Computed values

When LaZn (space group #62) is calculated with r2SCAN, the volume-normalized absorption cross section of a small nanosphere in water (400–700 nm) is 21 μm²/μm³ and the volume-normalized absorption cross section of a small nanosphere in water (700–1350 nm) is 4.0 μm²/μm³.

We ran r2SCAN on PdCuSb₂ (space group #164) and found that its volume-normalized absorption cross section of a small nanosphere in water (400–700 nm) is 17 μm²/μm³ and its volume-normalized absorption cross section of a small nanosphere in water (700–1350 nm) is 2.6 μm²/μm³.

We ran r2SCAN on TiV₃Al₂C₂ (space group #156) and found that its volume-normalized absorption cross section of a small nanosphere in water (400–700 nm) is 12 μm²/μm³ and its volume-normalized absorption cross section of a small nanosphere in water (700–1350 nm) is 5.6 μm²/μm³.

When Y₄AuZn₃ (space group #123) is calculated with r2SCAN, the volume-normalized absorption cross section of a small nanosphere in water (400–700 nm) is 19 μm²/μm³ and the volume-normalized absorption cross section of a small nanosphere in water (700–1350 nm) is 7.2 μm²/μm³.

We ran r2SCAN on V₆InSi (space group #200) and found that its volume-normalized absorption cross section of a small nanosphere in water (400–700 nm) is 11 μm²/μm³ and its volume-normalized absorption cross section of a small nanosphere in water (700–1350 nm) is 4.1 μm²/μm³.

We ran r2SCAN on Sr₅In₄Ga (space group #123) and found that its volume-normalized absorption cross section of a small nanosphere in water (400–700 nm) is 29 μm²/μm³ and its volume-normalized absorption cross section of a small nanosphere in water (700–1350 nm) is 6.5 μm²/μm³.

We ran r2SCAN on PtSiBi (space group C2/m) and found that its volume-normalized absorption cross section of a small nanosphere in water (400–700 nm) is 13 μm²/μm³ and its volume-normalized absorption cross section of a small nanosphere in water (700–1350 nm) is 4.8 μm²/μm³.

We ran r2SCAN on Hf₄C₂Sb (space group #63) and found that its volume-normalized absorption cross section of a small nanosphere in water (400–700 nm) is 14 μm²/μm³ and its volume-normalized absorption cross section of a small nanosphere in water (700–1350 nm) is 5.5 μm²/μm³.

We ran r2SCAN on Mg4NiCu2 (space group R-3m) and found that its volume-normalized absorption cross section of a small nanosphere in water (400–700 nm) is 17 μm²/μm³ and its volume-normalized absorption cross section of a small nanosphere in water (700–1350 nm) is 3.7 μm²/μm³.

We ran r2SCAN on Ca₂Rh₅AgB₂ (space group #127) and found that its volume-normalized absorption cross section of a small nanosphere in water (400–700 nm) is 19 μm²/μm³ and its volume-normalized absorption cross section of a small nanosphere in water (700–1350 nm) is 5.5 μm²/μm³.

We ran r2SCAN on Zr₃CN₂ (space group #164) and found that its volume-normalized absorption cross section of a small nanosphere in water (400–700 nm) is 40 μm²/μm³ and its volume-normalized absorption cross section of a small nanosphere in water (700–1350 nm) is 2.4 μm²/μm³.

When MgCu2Zn (space group P4/mmm) is calculated with r2SCAN, the volume-normalized absorption cross section of a small nanosphere in water (400–700 nm) is 18 μm²/μm³ and the volume-normalized absorption cross section of a small nanosphere in water (700–1350 nm) is 1.7 μm²/μm³.

We ran r2SCAN on Ni₂TiGa (space group #194) and found that its volume-normalized absorption cross section of a small nanosphere in water (400–700 nm) is 10 μm²/μm³ and its volume-normalized absorption cross section of a small nanosphere in water (700–1350 nm) is 4.8 μm²/μm³.

We ran r2SCAN on Zr6RuZn5 (space group Cmmm) and found that its volume-normalized absorption cross section of a small nanosphere in water (400–700 nm) is 14 μm²/μm³ and its volume-normalized absorption cross section of a small nanosphere in water (700–1350 nm) is 4.2 μm²/μm³.

We ran r2SCAN on La2PdPt3Ga2 (space group P3m1) and found that its volume-normalized absorption cross section of a small nanosphere in water (400–700 nm) is 20 μm²/μm³ and its volume-normalized absorption cross section of a small nanosphere in water (700–1350 nm) is 6.5 μm²/μm³.

When Nb₂VPd (space group #123) is calculated with r2SCAN, the volume-normalized absorption cross section of a small nanosphere in water (400–700 nm) is 12 μm²/μm³ and the volume-normalized absorption cross section of a small nanosphere in water (700–1350 nm) is 3.4 μm²/μm³.